Computed values

## N-incorporated SiO2 on Si(110), Si atom (bonded to 1 N at 1.77 Å and 3 Si at 2.34 to 2.45 Å; 0.7 Å into the Si from the interface) in a stack
HSE06 results
remark: one small model of the interface
intrinsic-atomic-orbital (IAO) charge of Si (ground state): 0.42 e

## La-doped HfO2/SiO2 on Si(001), Si atom (bonded to 1 O at 1.61 Å and 2 Si at 2.30 to 2.31 Å; 0.0 Å from the defect's centre; 0.9 Å into the Si from the Si/SiO2 interface at the channel's lower face) at a Si dangling bond (backed by two Si and one O) (charge +1; 0.9 Å into the Si from the Si/SiO2 interface at the channel's lower face) in a stack
HSE06 results
remark: one small model of the interface
intrinsic-atomic-orbital (IAO) charge of Si (ground state): 0.85 e

## SiO2 on 4H-SiC(1-100), Si atom (bonded to 4 C at 1.79 to 1.94 Å; 1.8 Å from the defect's centre; 1.1 Å into the 4H-SiC from the interface) at a C dangling bond (backed by three Si) (charge -1; 1.2 Å into the 4H-SiC from the interface) in a stack
HSE06 results
remark: one small model of the interface
intrinsic-atomic-orbital (IAO) charge of Si (ground state): 1.06 e

## SiO2 on Si0.75Ge0.25(001) strained to Si, Si atom (bonded to 1 O at 1.68 Å and 2 Si at 2.37 to 2.41 Å; 1.4 Å from the defect's centre; 0.6 Å into the Si0.75Ge0.25 from the interface) at an O vacancy (charge 0; 0.2 Å into the Si0.75Ge0.25 from the interface) in a stack
HSE06 results
remark: one small model of the interface; the alloy is an ordered stand-in
intrinsic-atomic-orbital (IAO) charge of Si (ground state): 0.55 e